{"formula": "Al2 S3", "sg": "R-3c, no. 167", "xc": "DFT-PBEsol", "a-axis lattice constant [Å]": 6.020, "c [Å]": 16.30}
{"formula": "α-KHF2", "sg": "I4/mcm, no. 140", "case": "(100) slab, 10.9 Å thick film", "xc": "DFT (LDA)", "theoretical Eg (direct) [eV]": 7.082}
{"formula": "Ge2 Se2 Sn1 Te1", "sg": "P3m1, no. 156", "case": "(11-20) slab, 8.3 Å thick film", "xc": "HSEsol", "ionization potential (IP) [eV]": 5.25}
{"formula": "WMo2", "sg": "P-3m1", "case": "(10-10) surface, 3.8 Å film", "xc": "DFT-r2SCAN", "near-Fermi-level density of states (DOS, window half-width ≈ 0.2 eV) [states/eV per atom]": 0.961}
{"formula": "TaN", "case": "(11-20) film, about 10 Å thick, with Mo for the outermost Ta", "xc": "DFT-PBEsol", "near-Fermi-level density of states (DOS, window half-width ≈ 0.2 eV) [states/eV per atom]": 0.456}
{"formula": "TaMo", "sg": "Cmmm", "case": "(010) surface, 7.0 Å film", "xc": "DFT-PBE", "E_vac − EF [eV]": 4.70}
{"formula": "Ag2 Mo3", "sg": "C2/m, no. 12", "xc": "DFT (LDA)", "near-Fermi-level density of states (DOS, window half-width ≈ 0.2 eV) [states/eV per atom]": 0.635}
{"formula": "Mg5 O6 Zn1", "sg": "P-6m2, no. 187", "case": "neutral oxygen monovacancy (site 2 of 4), 36-atom simulation cell, with respect to the elemental phases", "xc": "SevenNet-0 (machine-learned potential)", "ΔEf [eV]": 6.38}